Computed values

Formula	Space group	Theory	Result
C26H20O4	P-1, triclinic	r2SCAN+rVV10 shifted to the HSE06 gap	principal refractive index at 589 nm (45° from b) 1.76; refractive index n for 589 nm light polarised at 27° to the c axis 1.80; refractive index at 589 nm for light polarized at 34° to a 1.92
C13H16ClN3O2S	P-1, triclinic	r2SCAN+rVV10	C–S nearest-neighbor distance 1.70 angstrom; C–Cl nearest-neighbor distance 1.74 angstrom
Ca2MgPt3	R-3m, rhombohedral	r2SCAN	volume per atom 19.1 Å³ per atom
Nb3Mo3AlSn	R3	r2SCAN	maximum ρλ over the transport axes 39.4 ×10⁻¹⁶ Ω m²
Ca5N2Se2	C2/m, monoclinic	r2SCAN	electron band mass 0.36 mₑ
NiO6Sr3Zn	R-3c, rhombohedral	r2SCAN+U shifted to the HSE06 gap	n_o(589 nm) 2.22; n_c(589 nm) 2.33
CoGe2IrY	I-4m2, tetragonal	r2SCAN	d ln μ/d ln V of the magnetic moment μ 8.66; modulus of hydrostatic compression 136 GPa
Al2RhRu	P4/mmm, tetragonal	r2SCAN	bulk elastic modulus 219 GPa